{"formula": "C8H12CuN18O6", "sg": "#2", "xc": "r2SCAN+rVV10", "spontaneous magnetization [T]": 0.027}
{"formula": "CsLuZnS3", "sg": "#63", "xc": "r2SCAN + SOC", "valence-band spin splitting [meV]": 0.00, "α (VB spin splitting) [eV Å]": 0.00, "conduction-band spin splitting [meV]": 0.00, "spin-splitting coefficient α for conduction electrons [eV Å]": 0.00}
{"formula": "CaFe4(PO4)4", "sg": "#2", "xc": "r2SCAN+U shifted to the HSE06 gap", "refractive index at 589 nm at 29° to the c axis": 1.73, "refractive index for 589 nm light polarised at an angle of 38° to the a-axis": 1.79, "refractive index for 589 nm light polarised at an angle of 52° to the a-axis": 1.80}
{"formula": "Bi2NiSbO8", "sg": "#65", "xc": "r2SCAN+U", "stiffness coefficient c11 [GPa]": 366, "stiffness coefficient c12 [GPa]": 12.1, "stiffness coefficient c13 [GPa]": 87.1, "stiffness coefficient c22 [GPa]": 302, "stiffness coefficient c23 [GPa]": 151, "stiffness coefficient c33 [GPa]": 316}
{"formula": "InVO(PO4)", "sg": "#2", "xc": "r2SCAN+U shifted to the HSE06 gap", "principal refractive index at 589 nm (axis nearly normal to the ab plane)": 1.99, "refractive index for 589 nm light polarised at an angle of 29° to the a-axis": 2.03, "RI at 589 nm (vibration direction 24° from b)": 2.12}
{"formula": "La2Pd3Si", "sg": "#25", "xc": "r²SCAN", "reflectance at 450 nm [%]": 47, "reflectance at 550 nm [%]": 48, "reflectance at 633 nm [%]": 56, "reflectance at 650 nm [%]": 57}
{"formula": "Na2ZnAsH", "sg": "#11", "xc": "r²SCAN", "Zn 3d PDOS per atom integrated over occupied states": 10, "barycentre of the filled part of the Zn 3d band referenced to the valence band edge E_v [eV]": -7.08, "As 4s PDOS per atom integrated over occupied states": 1.8, "barycentre of the filled part of the As 4s band referenced to the valence band edge E_v [eV]": -10.24, "As 4p PDOS per atom integrated over occupied states": 4.8, "barycentre of the filled part of the As 4p band referenced to the valence band edge E_v [eV]": -1.86}
{"formula": "MgHfRhPt", "sg": "F-43m", "xc": "r²SCAN", "real dielectric function ε_1(633 nm)": -3.4, "ε_2 at 633 nm": 6.8}
{"formula": "Y4GaGeTe2", "sg": "#10", "xc": "r2SCAN+rVV10", "mean atomic volume [A^3/atom]": 27}
{"formula": "Ba4GaGe3", "sg": "#25", "xc": "r²SCAN", "formation enthalpy [eV/atom]": -0.7}
{"formula": "Zr2ZnGa2", "sg": "#43", "xc": "r²SCAN", "interband ε_2 at 3 eV": 13, "interband ε_2 at 5 eV": 13}
{"formula": "C12H13NO4", "sg": "P-1", "xc": "r2SCAN+rVV10", "a-axis hole effective mass [mₑ]": 1.4, "m*_h (18° off [10−1]) [mₑ]": 16}